Computed values

amorphous InGaO_x (In/Ga = 3/1), In atom (neighbours O at 2.12, 2.12, 2.14, 2.16, 2.29 and 2.36 Å; nearest metal Ga at 3.05 Å; 3.98 Å from the defect) at an O vacancy (charge +2; the missing O was bonded to 2 In and 2 Ga; nearest metals In at 2.2 Å, Ga at 2.4 Å, In at 2.5 Å, Ga at 2.6 Å and Ga at 3.4 Å) by r2SCAN ΔSCF (remark: not checked against measurements; a learned potential made the glass; includes a lasting rearrangement of the glass; without the cell's charged background, about 0.2 eV higher per unit of positive charge) → core-electron binding energy shift ΔCEBE of In 3d from the In mean in the defect-free film -0.08 eV